Q: What does r2SCAN meta-GGA give for the (110) facet of LiMnTiO₄ (space group #95)?
A: The E_surf is 0.8 J/m2.

Q: What does HSEsol give for MgHg3Te4 (space group P-43m)?
A: The calculated direct gap Eg^dir is 0.73 eV, the calculated band gap with SOC is 0.43 eV, the crystal density is 7.00 g cm⁻³ and the formation energy ΔEcp relative to the most competing phases is 10 meV/atom.